First-principles data

formula, symmetry, functional, result
YRuSiO6, P-31c, HSE06, calculated band gap Eg 2.50 eV
rhombohedral Ba₆Ni₃Sc₂IrO₁₈, R3̄m, HSE06, V/N 13.1 Å³/atom